First-principles data

Within DFT-r2SCAN, Ir3ZrB4 [#176] is found to have an iridium electric field gradient (Vzz) of 10.3 ×10²¹ V/m² and an EFG asymmetry parameter η at the Ir site of 0.47.

Ir2Rh3Co4 [#12] was studied in DFT-r2SCAN, where its iridium electric field gradient (Vzz) equals 4.78 ×10²¹ V/m², its EFG asymmetry parameter η at the Ir site equals 0.19, its abs(CQ) for Ir equals 94.4 MHz and its highest nuclear quadrupole resonance frequency of iridium equals 47.5 MHz.

Hg4RaF12 [#229] was studied in DFT-r2SCAN, where its mercury electric field gradient (Vzz) equals -6.97 ×10²¹ V/m², its EFG asymmetry parameter η at the Hg site equals 0.00, its abs(CQ) for Hg equals 65.2 MHz and its highest nuclear quadrupole resonance frequency of mercury equals 32.6 MHz.

Hf2FePt [P4/mmm] was studied in DFT-r2SCAN, where its platinum electric field gradient (Vzz) equals -16.7 ×10²¹ V/m² and its EFG asymmetry parameter η at the Pt site equals 0.00.

Within DFT-r2SCAN, AuYGe [#186] is found to have a gold electric field gradient (Vzz) of 21.6 ×10²¹ V/m², an EFG asymmetry parameter η at the Au site of 0.00, an abs(CQ) for Au of 286 MHz and a highest nuclear quadrupole resonance frequency of gold of 143 MHz.

Zn2AuSrGe [#107] was studied in DFT-r2SCAN, where its gold electric field gradient (Vzz) equals -12.9 ×10²¹ V/m² and its EFG asymmetry parameter η at the Au site equals 0.00.

AuIr2La6Te3 [#12] was studied in r²SCAN+rVV10, where its iridium electric field gradient (Vzz) equals -6.70 ×10²¹ V/m², its EFG asymmetry parameter η at the Ir site equals 0.45, its abs(CQ) for Ir equals 132 MHz, its highest nuclear quadrupole resonance frequency of iridium equals 68.3 MHz, its gold electric field gradient (Vzz) equals 6.18 ×10²¹ V/m² and its EFG asymmetry parameter η at the Au site equals 0.55.

Within r²SCAN+rVV10, SnBa6O2 [#12] is found to have a tin electric field gradient (Vzz) of -5.56 ×10²¹ V/m², an EFG asymmetry parameter η at the Sn site of 0.59, an oxygen electric field gradient (Vzz) of -1.26 ×10²¹ V/m², an EFG asymmetry parameter η at the O site of 0.58, an abs(CQ) for O of 0.777 MHz and a highest nuclear quadrupole resonance frequency of oxygen of 0.221 MHz.

Within r²SCAN+U, OsCuRaO5 [#15] is found to have an osmium electric field gradient (Vzz) of -11.5 ×10²¹ V/m², an EFG asymmetry parameter η at the Os site of 0.65, an abs(CQ) for Os of 239 MHz and a highest nuclear quadrupole resonance frequency of osmium of 128 MHz.

Within DFT-r2SCAN, Rh14MnMo [#123] is found to have a molybdenum electric field gradient (Vzz) of -1.40 ×10²¹ V/m², an EFG asymmetry parameter η at the Mo site of 0.00, an abs(CQ) for Mo of 0.747 MHz, a highest nuclear quadrupole resonance frequency of molybdenum of 0.224 MHz, a manganese electric field gradient (Vzz) of 0.78 ×10²¹ V/m² and an EFG asymmetry parameter η at the Mn site of 0.00.

Within DFT-r2SCAN, Al4IrCeSi2 [#123] is found to have a silicon electric field gradient (Vzz) of -0.20 ×10²¹ V/m² and an EFG asymmetry parameter η at the Si site of 0.66.

Within DFT-r2SCAN, ZnIr2Sr [#166] is found to have an iridium electric field gradient (Vzz) of 12.5 ×10²¹ V/m² and an EFG asymmetry parameter η at the Ir site of 0.00.

HgPbCsBr3 [#12] was studied in r²SCAN+rVV10, where its mercury electric field gradient (Vzz) equals 4.36 ×10²¹ V/m², its EFG asymmetry parameter η at the Hg site equals 0.93, its abs(CQ) for Hg equals 40.8 MHz and its highest nuclear quadrupole resonance frequency of mercury equals 23.2 MHz.

Within DFT-r2SCAN, BeAu2 [#139] is found to have a gold electric field gradient (Vzz) of 2.14 ×10²¹ V/m², an EFG asymmetry parameter η at the Au site of 0.00, an abs(CQ) for Au of 28.3 MHz and a highest nuclear quadrupole resonance frequency of gold of 14.2 MHz.

pyrite iridium(IV) oxide was studied in DFT-r2SCAN, where its iridium electric field gradient (Vzz) equals -5.28 ×10²¹ V/m², its EFG asymmetry parameter η at the Ir site equals 0.00, its abs(CQ) for Ir equals 104 MHz and its highest nuclear quadrupole resonance frequency of iridium equals 52.1 MHz.

Within DFT-r2SCAN, Pd2AgAu [I4/mmm] is found to have a silver electric field gradient (Vzz) of 0.20 ×10²¹ V/m².

Y3HfIr4 [P4/mmm] was studied in DFT-r2SCAN, where its hafnium electric field gradient (Vzz) equals 1.46 ×10²¹ V/m², its EFG asymmetry parameter η at the Hf site equals 0.00, its abs(CQ) for Hf equals 119 MHz and its highest nuclear quadrupole resonance frequency of hafnium equals 25.6 MHz.

AuSrSb [#187] was studied in r²SCAN+rVV10, where its gold electric field gradient (Vzz) equals 38.6 ×10²¹ V/m² and its EFG asymmetry parameter η at the Au site equals 0.00.

Within DFT-r2SCAN, Ga2Au2MgSc [#164] is found to have a gold electric field gradient (Vzz) of 32.1 ×10²¹ V/m², an EFG asymmetry parameter η at the Au site of 0.00, an abs(CQ) for Au of 424 MHz and a highest nuclear quadrupole resonance frequency of gold of 212 MHz.

PtFeLa2Si4 [#38] was studied in DFT-r2SCAN, where its platinum electric field gradient (Vzz) equals 2.58 ×10²¹ V/m² and its EFG asymmetry parameter η at the Pt site equals 0.53.

Within DFT-r2SCAN, IrNiY6 [#26] is found to have an iridium electric field gradient (Vzz) of 27.6 ×10²¹ V/m², an EFG asymmetry parameter η at the Ir site of 0.64, an abs(CQ) for Ir of 545 MHz and a highest nuclear quadrupole resonance frequency of iridium of 291 MHz.

Zn2HgRb2Cl6 [#2] was studied in r²SCAN+rVV10, where its mercury electric field gradient (Vzz) equals -5.51 ×10²¹ V/m² and its EFG asymmetry parameter η at the Hg site equals 0.84.

Within r²SCAN+rVV10, GaHg2CuSe4 [#121] is found to have a mercury electric field gradient (Vzz) of -9.25 ×10²¹ V/m² and an EFG asymmetry parameter η at the Hg site of 0.00.

Within DFT-r2SCAN, In4IrCa [#63] is found to have an iridium electric field gradient (Vzz) of -6.74 ×10²¹ V/m² and an EFG asymmetry parameter η at the Ir site of 0.92.